C1 N1 Zr2 (space group P4/nmm)
functional: PBEsol
formation energy per atom: -1.5 eV/atom

Cu2 In1 La1 (space group Fm-3m), neutral point defect V_La, supercell size: 32 atoms
functional: PBEsol
DOS within ~0.4 eV of EF: 0.515 states/eV per atom